Within r²SCAN, V$_{5}$Mo$_{4}$Au in P4/mmm is found to have a nearest neighbours (V–Mo) of 2.59 Å and a nearest neighbours (V–Au) of 2.77 Å.

Ba4SbP2 in I-42d was studied in r2SCAN+rVV10, where its nearest neighbours (Ba–P) equals 3.23 Å and its nearest neighbours (Ba–Sb) equals 3.41 Å.

Within r²SCAN, Sr$_{2}$MgIr$_{3}$Ga$_{4}$ in P-4m2 is found to have a nearest neighbours (Ir–Ga) of 2.52 Å, a nearest neighbours (Mg–Ga) of 2.62 Å and a nearest neighbours (Sr–Ir) of 3.28 Å.

Within r2SCAN+rVV10, SrIn$_{2}$SnBi$_{2}$ in Pmc2$_{1}$ is found to have a nearest neighbours (Sn–Bi) of 3.01 Å, a nearest neighbours (In–Bi) of 3.07 Å, a nearest neighbours (In–In) of 3.30 Å and a nearest neighbours (Sr–Bi) of 3.38 Å.

Y$_{2}$ScRuGa$_{3}$Ge$_{2}$ in Amm2 was studied in r²SCAN, where its nearest neighbours (Ru–Ga) equals 2.59 Å, its nearest neighbours (Ga–Ge) equals 2.67 Å, its nearest neighbours (Sc–Ru) equals 2.69 Å and its nearest neighbours (Y–Ru) equals 2.91 Å.

Within r2SCAN+rVV10, SrBi$_{5}$ in Cmmm is found to have a nearest neighbours (Bi–Bi) of 3.35 Å and a nearest neighbours (Sr–Bi) of 3.41 Å.

La$_{2}$Pd$_{3}$Ge in Fmmm was studied in r²SCAN, where its nearest neighbours (Pd–Ge) equals 2.47 Å and its nearest neighbours (La–Pd) equals 3.20 Å.

PuTcPH2 in Cmcm was studied in r²SCAN, where its nearest neighbours (Tc–H) equals 1.76 Å, its nearest neighbours (Pu–H) equals 2.25 Å and its nearest neighbours (Tc–P) equals 2.54 Å.